DFT results

formula & space group & system & theory & remark & result \\
\hline
SnAgPt$_{2}$ & Fm-3m, No. 225 & - & r2SCAN & - & density 15.11 g/cm³; mean distance to the nearest neighbour 2.803 Å; lattice constant a 6.472 Å; mean distance from the Pt site to its 8 nearest neighbours 2.803 Å \\
La$_{4}$Ba$_{3}$O$_{9}$ & R3, No. 146 & - & r2SCAN & without LO-TO splitting & highest zone-center phonon 595 cm⁻¹ \\
ScInAl2N4 & C2/m & - & PBEsol & - & electron effective mass 0.57 electron masses \\
ScGaAl & P-6m2 & - & LDA & - & calculated band gap 0.00 eV \\
Mg2Hg2S3Se & R3m & -3% biaxial strain in the (11-20) plane & HSE06 & without LO-TO splitting & highest zone-center phonon 376 cm⁻¹ \\
Ga$_{2}$MnSO$_{3}$ & P1, No. 1 & - & PBEsol+DMFT & not the ground state & largest lasting moment of a d shell in the paramagnet 4.834 μB; largest instantaneous moment of a d shell 4.851 μB \\
LiScTe$_{2}$ & R3m, No. 160 & - & HSE06 & - & density 4.463 g/cm³; mean distance to the nearest neighbour 2.789 Å; lattice constant a 4.178 Å; lattice constant c 22.68 Å; mean distance from the Li site to its 5 nearest neighbours 2.895 Å \\
ZnLaAs & Cmcm, No. 63 & - & PBEsol & - & volume 21.7 Å³ per atom \\
WNb$_{2}$Zr & P4/mmm, No. 123 & - & PBEsol & - & elastic constant C13 122.7 GPa; elastic constant C33 212.1 GPa; elastic constant C44 27.00 GPa; Drude plasma energy (mean over directions) 6.416 eV; Drude plasma energy (in the basal plane) 6.869 eV; Drude plasma energy (along c) 5.395 eV \\
Ba2ZnCu & P4/mmm & - & PBEsol & - & formation energy 0.01 eV per atom \\
WTa$_{3}$ & P2/m, No. 10 & - & r2SCAN & - & lattice constant a 2.842 Å; lattice constant b 4.604 Å; lattice constant c 5.406 Å; density 17.34 g/cm³; mean distance to the nearest neighbour 2.805 Å; β of the conventional cell 100.3 ° \\
TaP$_{4}$ & C2/c, No. 15 & - & PBEsol & - & volume 16.9 Å³ per atom \\